Simulation summary

Formula; Symmetry; Case; Method; Result; observed
monoclinic TaTiO₄; No. 10; -; r2SCAN+rVV10; calculated direct band gap 0.32 eV; -
triclinic IrIn₁₄La₁₆TlO₄₈; No. 2; -; r2SCANh; net spin moment 0.00 μ_B/atom; -
Pt4Ag3Au5; P-62m; -; r2SCAN; mean atomic volume 16.6 Å³ per atom; -
cubic SnGa₃Ag₄Sc₈; No. 221; neutral Ga-site vacancy; PBEsol; net magnetic moment of the vacancy supercell relative to the pristine supercell 0.00 μ_B; -
double perovskite strontium nickel tungstate; No. 87; -; r2SCAN; "density 6.99 g/cm^3; decomposition energy (negative if stable) -35 meV/atom"; Sr2NiWO6 (tetragonal double perovskite, I4/m): density = 6.97 g/cm³ (powder, nanostructure, 292 K, X-ray density, nanocrystalline, 49 nm crystallites, XRD Rietveld refinement)
ferropseudobrookite (iron dititanate); -; -; r2SCAN+U; "maximum local magnetic moment 3.40 μ_B; net magnetization 0.00 T; energy advantage of parallel spin alignment over the best alternative arrangement -13 meV per magnetic atom"; -
Ga2HfS4; P3m1; -; r2SCAN+rVV10; "donor level depth E_C − E_D (hydrogenic model) 90.9 meV; orbit radius of a donor electron in the hydrogenic model 6.0 Å; effective static dielectric constant seen by a point charge 13.7"; -
tetragonal Pt₄Rh₂Si₃; No. 139; -; r2SCAN; "density 13.18 g/cm^3; decomposition energy (negative if stable) -1 meV/atom; cohesive energy (E_coh) 6.11 eV atom⁻¹; total density of states (TDOS) at E_F 0.23 per eV per atom"; -
bowieite (rhodium(III) sulfide); -; -; r2SCAN+rVV10; incompressibility 167 GPa; -
BiMg3Al5Te9; P1; -; r2SCAN+rVV10; ΔE_f -0.64 eV atom⁻¹; -
trigonal Ti₄CuSe₈; No. 164; -; r2SCAN+rVV10; net spin moment 0.00 μ_B/atom; -
(112)-oriented monoclinic GaB₄As₅ surface; No. 5; -; r2SCAN+rVV10; surface energy γ 1.35 J/m²; -
orthorhombic GaNi₂La; No. 51; -; r2SCAN; net spin moment 0.00 μ_B/atom; -
GaP6N11; Cm; -; r2SCAN+rVV10; net spin moment 0.00 μ_B/atom; -
triclinic SnTi₂Pb₃O₁₂; No. 2; -; HSE06; calculated band gap E_g 2.54 eV; -
(110)-oriented cubic iridium trioxide surface; No. 204; -; r2SCAN; surface energy γ 0.66 J/m²; -